{"compound": "reaction RuCp2* → Ru(cyclo[CCHCHCHCH])(Cp)* + H* on Ru(0001) precovered with 10.1 O per nm²", "system": "1.59 nm² cell", "method": "harmonic transition-state theory on r2SCAN+rVV10//rev-vdW-DF2", "remark": "the same calculation in rev-vdW-DF2 missed its lab check on clean surfaces' barriers; includes a transfer of charge that depends on the cell, and is probably overstated; the barrier may be too low, as DFT didn't follow the whole path; may be too fast, as any rise to the separated fragments isn't counted", "log10 of the forward rate constant in s⁻¹ (200 °C)": 13.0, "log10 of the forward rate constant in s⁻¹ (300 °C)": 12.9, "log10 of the forward rate constant in s⁻¹ (400 °C)": 12.7}
{"compound": "HCOOH(a) → COOH(a) + H(a) on the Rh(111) facet", "method": "harmonic transition-state theory on rev-vdW-DF2", "remark": "this method missed its lab check on barriers; the saddle is mainly another motion than the bond's breaking", "log10 of the forward rate constant in s⁻¹ (200 °C)": 8.2, "log10 of the forward rate constant in s⁻¹ (300 °C)": 9.0, "log10 of the forward rate constant in s⁻¹ (400 °C)": 9.6, "log10 of the backward rate constant in s⁻¹ (300 °C, per site at unit coverages)": 3.6, "log10 of the reaction probability per collision from the gas (300 °C)": -1.2}
{"compound": "reaction Ir(hfac)* + O* → Ir* + CF3C(O)2CHC(CF3)O* on Ir(211)", "system": "hfac: hexafluoroacetylacetonate", "method": "harmonic transition-state theory on r2SCAN+rVV10//rev-vdW-DF2", "remark": "the same calculation in rev-vdW-DF2 missed its lab check on barriers; the barrier may be too low, as DFT didn't follow the whole path; a much lower path may exist", "log10 of the forward rate constant in s⁻¹ (200 °C, per site at unit coverages)": -9.8, "log10 of the forward rate constant in s⁻¹ (300 °C, per site at unit coverages)": -6.0, "log10 of the forward rate constant in s⁻¹ (400 °C, per site at unit coverages)": -3.3, "log10 of the backward rate constant in s⁻¹ (300 °C, per site at unit coverages)": 4.6}
{"compound": "reaction MoCp(CO)2(NO)* → MoCp(CO)(NO)* + CO* on Mo(110)", "method": "harmonic transition-state theory on r2SCAN+rVV10//rev-vdW-DF2", "remark": "the same calculation in rev-vdW-DF2 missed its lab check on barriers; it probably has a faster way to split", "log10 of the forward rate constant in s⁻¹ (200 °C)": 7.6, "log10 of the forward rate constant in s⁻¹ (300 °C)": 8.6, "log10 of the forward rate constant in s⁻¹ (400 °C)": 9.3, "log10 of the backward rate constant in s⁻¹ (300 °C, per site at unit coverages)": 6.0, "log10 of the reaction probability per collision from the gas (300 °C)": 0.0}